DFT results

Q: What does PBEsol ΔSCF on r2SCAN+rVV10 geometries give for a surface O atom (bonded to Si, and to Hf of the adsorbate; 0.3 Å below the adsorbate-free surface's top heavy atom) beside the adsorbed product of the step O-HfCl3* + O → O-HfOCl2* + Cl (earlier: HfCl4 binds at O-H and loses Cl as HCl) on (101)-oriented α-cristobalite SiO₂ with a single-silanol surface concentration of 4.9 × 10¹⁴ cm⁻² (surface coverage 0.61 nm⁻²) (remark: its lab check passed, but had no case like this; the product may have lower forms)?
A: The O 1s core-level binding energy (CLBE, from the surface's pre-adsorption vacuum level, aligned to one measured peak) is 537.41 eV and the ΔBE(O 1s) vs. the substrate peak is -0.53 eV.